DFT results

bixbyite In2O3, iridium on the indium site (IrIn), charge +1, spin 1/2, on the In site with 6 O at a mean 2.18 Å, about Ci symmetry, nucleus: In with 6 O at 2.13 to 2.26 Å, 3.35 Å from the atom with the most spin, mean of 2 alike by PBEsol on HSE06 geometries (remark: the isotropic part lacks core polarization) => A_iso(¹¹⁵In) -30.9 MHz, anisotropic ¹¹⁵In hyperfine interaction constant b (A∥ = a + 2b) 0.31 MHz
cubic Y2O3 (Ia-3, cubic), hafnium on the yttrium site (HfY), charge 0, spin 1/2, on the Y site with 6 O at a mean 2.28 Å, about C1 symmetry, nucleus: Y with 6 O at 2.23 to 2.43 Å, with the most spin by DD-PBE0 on HSE06 geometries (remark: hardly checked against measurements for such a metal; the orbital term is left out, and may be large; the isotropic part lacks core polarization) => ⁸⁹Y isotropic hyperfine coupling constant -36.5 MHz, Y-89 axial HFCC b (A∥ = a_iso + 2b) -3.58 MHz
cubic AlSb (F-43m, cubic), H_i at the 30° Sb-core Shockley partial, Burgers vector 1/6⟨112⟩, line along ⟨110⟩, glide plane (111), core structure: glide set, with its core atoms paired along the line, one defect per 17.5 Å of line by dielectric-dependent r2SCAN hybrid on r2SCAN geometries (remark: the same calculation in r2SCAN missed its lab check in Si; the core shifts or is rebuilt, so it depends on the defects' spacing; includes the potential of a charged line, which depends on the cell) => defect–dislocation interaction energy at defect charge q = -1, with attraction counted as positive 0.96 eV
F-43m GaAs containing 3.4×10²⁰ cm⁻³ of Sn_As defects (1.56% of As sites), periodically doped with neutral impurities, r2SCAN cell parameters from before doping, excluding SOC by TASK on r2SCAN geometries (remark: not checked against measurements; its carriers are neither clearly free nor bound) => ΔE_C on doping (host-core aligned) 0.033 eV, spectral weight retained by the conduction band edge 96 %, tin character of the conduction band edge 0.2 %
Re diffusion along the Σ9 (114)[1-10] STGB in bcc Mo by RPBE (remark: the same calculation in r2SCAN missed its lab check) => Re interstitial(cy) migration barrier along [1-10] 1.01 eV, Re interstitial(cy) migration barrier along [22-1] 1.18 eV
CH2NH adsorbed on the Al/Ru-terminated RuAl(110) surface by rev-vdW-DF2 (remark: this method missed its lab check on binding energies) => adsorption free energy in the harmonic approximation at 200 °C and 10 Pa -0.63 eV, adsorption free energy in the harmonic approximation at 300 °C and 10 Pa -0.36 eV, adsorption free energy in the harmonic approximation at 400 °C and 10 Pa -0.09 eV
substitutional Mo_Ni at the coincidence boundary between NiAl (110) and bcc Ta (110), areal solute density 1/0.70 nm⁻², commensurate 2:3 surface cells, θ = 0°, ε(Ta) = 0.1%, 0.1% by DFT (r2SCAN) (remark: this method missed its lab check; an idealized interface, with no sites tried inside the Ta; the conductor would break within itself first) => Rice-Wang strengthening energy per solute atom (positive = strengthening, negative = embrittling), solute remaining on the NiAl surface 0.57 eV, segregation-induced change in W_sep per unit area (solute staying on the NiAl fracture surface) 0.13 J m⁻²
tetragonal Ta (P42/mnm, tetragonal), one sulfur atom captured by a single vacancy, ground-state Ta site, vacancies at equilibrium, 1 bar H2S + 1 bar H2, ignoring compound formation by PBEsol on rescaled r2SCAN geometries (remark: not checked against measurements; beyond the dilute limit, so only a formal value) => log₁₀ solubility of S (S/host atomic ratio) at 100 °C 6.0, log₁₀ solubility of S (S/host atomic ratio) at 400 °C 1.9, log₁₀ solubility of S (S/host atomic ratio) at 800 °C 0.2